With DFT (r2SCAN), we obtain for an ordered alloy with B on 1 of 32 Si sites in Si in Fd-3m (neutral Si31B cell of symmetry I-43m, in shear on (111) along [11-2], other stresses relaxed) a normal strain εn across the shear plane at γ = 21% of -0.2 %, a normal strain εn across the shear plane at γ = 24.5% of -0.3 %, a normal strain εn across the shear plane at γ = 28% of -0.4 %, a normal strain εn across the shear plane at γ = 31.5% of -0.7 % and a normal strain εn across the shear plane at γ = 35% of -0.9 %.
Calculations on an ordered alloy with Al substituting for 1 of 2 Ga atoms in GaN in P63mc, no. 186 (wurtzite-derived GaAlN2 cell in P3m1, no net charge, (0001) planes fully occupied by aluminum, shear loading along [-12-10] on (10-10), relaxed so that only the applied shear stress remains) with DFT (r2SCAN) yield a normal strain εn across the shear plane at γ = 1.4% of 0.0 %, a normal strain εn across the shear plane at γ = 3.5% of 0.1 %, a normal strain εn across the shear plane at γ = 7% of 0.4 %, a normal strain εn across the shear plane at γ = 10.5% of 0.8 %, a normal strain εn across the shear plane at γ = 14% of 1.4 % and a normal strain εn across the shear plane at γ = 17.5% of 2.0 %.
With DFT (r2SCAN), we obtain for cubic Mo in Im-3m, no. 229 (under (001)[100] shear, all other stress components relaxed) a normal strain εn across the shear plane at γ = 21% of 1.3 %, a normal strain εn across the shear plane at γ = 24.5% of 2.4 %, a normal strain εn across the shear plane at γ = 26.2% of 3.6 % and a normal strain εn across the shear plane at γ = 28% of 5.9 %.
With DFT (r2SCAN), we obtain for an ordered alloy with Si substituting for 1 of 8 N atoms in AlN in P63mc, no. 186 (WZ structure, P3m1 Al8N7Si cell, charge state q = 0, (10-10)[-12-10] shear loading, other σij = 0) a normal strain εn across the shear plane at γ = 1.4% of 0.0 %, a normal strain εn across the shear plane at γ = 3.5% of -0.2 %, a normal strain εn across the shear plane at γ = 7% of -0.2 %, a normal strain εn across the shear plane at γ = 10.5% of 0.0 %, a normal strain εn across the shear plane at γ = 14% of 0.4 % and a normal strain εn across the shear plane at γ = 17.5% of 0.9 %.
With DFT (r2SCAN), we obtain for cubic Ta in Im-3m, no. 229 ((112)[-1-11] shear at a constant hydrostatic pressure of 8 GPa, other stress components relaxed, stress and strain relative to the hydrostatic state) (remark: past the first instability in r2SCAN) a normal strain εn across the shear plane at γ = 17.5% of 0.9 %, a normal strain εn across the shear plane at γ = 19.5% of 1.1 %, a normal strain εn across the shear plane at γ = 21% of 1.3 %, a normal strain εn across the shear plane at γ = 22.8% of 1.4 % and a normal strain εn across the shear plane at γ = 24.5% of 1.6 %.
Calculations on tetragonal Si2W in I4/mmm, no. 139 (C11b structure, (001)[100] shear, all other stress components relaxed) with DFT (r2SCAN) yield a normal strain εn across the shear plane at γ = 1.4% of 0.0 %, a normal strain εn across the shear plane at γ = 3.5% of 0.0 %, a normal strain εn across the shear plane at γ = 7% of 0.1 %, a normal strain εn across the shear plane at γ = 10.5% of 0.4 %, a normal strain εn across the shear plane at γ = 14% of 0.8 % and a normal strain εn across the shear plane at γ = 17.5% of 1.3 %.
With DFT (r2SCAN), we obtain for cubic Rh in Fm-3m, no. 225 ((111)[11-2] shear superimposed on a constant hydrostatic tensile stress of 2 GPa, other stress components relaxed, stress and strain relative to the hydrostatic state) a normal strain εn across the shear plane at γ = 17.5% of 2.3 %.
Calculations on cubic Ge in Fd-3m, no. 227 (under (001)[100] shear, all other stress components relaxed) with DFT (r2SCAN) yield a normal strain εn across the shear plane at γ = 1.4% of 0.0 %, a normal strain εn across the shear plane at γ = 3.5% of 0.1 %, a normal strain εn across the shear plane at γ = 7% of 0.5 %, a normal strain εn across the shear plane at γ = 10.5% of 1.0 %, a normal strain εn across the shear plane at γ = 14% of 1.7 % and a normal strain εn across the shear plane at γ = 17.5% of 2.3 %.
Calculations on rhombohedral Al2O3 in R-3c, no. 167 (corundum lattice, sheared along [0-111] on the (01-12) plane, remaining stresses kept at zero) with DFT (r2SCAN) yield a normal strain εn across the shear plane at γ = 1.4% of 0.1 %, a normal strain εn across the shear plane at γ = 3.5% of 0.2 %, a normal strain εn across the shear plane at γ = 7% of 0.6 %, a normal strain εn across the shear plane at γ = 10.5% of 1.2 %, a normal strain εn across the shear plane at γ = 14% of 2.2 % and a normal strain εn across the shear plane at γ = 17.5% of 4.0 %.
Calculations on cubic Al in Fm-3m, no. 225 (biaxial tension, εxx = εyy, σzz = 0, z ⊥ (110)) with DFT (r2SCAN) yield a strain along the plane normal under 0.8% biaxial strain of -0.6 %, a strain along the plane normal under 2% biaxial strain of -1.5 %, a strain along the plane normal under 4% biaxial strain of -2.7 %, a strain along the plane normal under 6% biaxial strain of -3.7 %, a strain along the plane normal under 8% biaxial strain of -4.6 % and a strain along the plane normal under 10% biaxial strain of -5.3 %.
Calculations on cubic Ir in Fm-3m, no. 225 (under (111)[-1-12] shear, all other stress components relaxed) with DFT (r2SCAN) (remark: past the first instability in r2SCAN) yield a normal strain εn across the shear plane at γ = 17.5% of 2.9 %, a normal strain εn across the shear plane at γ = 19.1% of 3.5 %, a normal strain εn across the shear plane at γ = 21% of 4.2 % and a normal strain εn across the shear plane at γ = 24.5% of 5.6 %.
Calculations on hexagonal CSi in P63mc, no. 186 (polytype 4H, shear plane (0001), shear direction [1-100], other σij = 0) with DFT (r2SCAN) yield a normal strain εn across the shear plane at γ = 21% of 0.6 %, a normal strain εn across the shear plane at γ = 24.5% of 0.6 %, a normal strain εn across the shear plane at γ = 28% of 0.6 %, a normal strain εn across the shear plane at γ = 28.9% of 0.6 % and a normal strain εn across the shear plane at γ = 29.3% of 0.6 %.